DFT results

Formula; Symmetry; Theory; Result
RbBiTi2O6; Amm2; LDA; ρ_calc 6.41 g/cc
rubidium thiocyanate; #8; r²SCAN+rVV10; "ρ_calc 2.59 g/cc; E_coh 4.62 eV per atom"
K2TlInTe4; I-42m; PBEsol; ρ_calc 5.63 g/cc
BaPtS2; #63; r²SCAN+rVV10; "ρ_calc 6.47 g/cc; E_coh 5.04 eV per atom"
CsGeI2Br; #7; r²SCAN+rVV10; "ρ_calc 4.52 g/cc; E_compound − E_competing phases 4 meV per atom; E_coh 2.88 eV per atom"
Hg3PoF6; #148; optB86b-vdW; ρ_calc 7.97 g/cc
KSnS; #164; r²SCAN+rVV10; "ρ_calc 3.00 g/cc; E_compound − E_competing phases 145 meV per atom; E_coh 3.29 eV per atom; DOS at E_F 0.05 per eV per atom"
Li2HgBr4; #7; PBEsol; ρ_calc 4.45 g/cc
PdGa; #221; r2SCAN; "ρ_calc 10.03 g/cc; E_compound − E_competing phases 96 meV per atom; E_coh 4.03 eV per atom; DOS at E_F 0.32 per eV per atom"
CsBC7; #187; r2SCAN; "ρ_calc 2.84 g/cc; E_coh 6.83 eV per atom"
cesium tin tribromide; #127; r²SCAN+rVV10; "ρ_calc 4.29 g/cc; E_coh 3.09 eV per atom"
Li2NiF6; #162; r²SCAN+U; "ρ_calc 3.66 g/cc; E_compound − E_competing phases 46 meV per atom"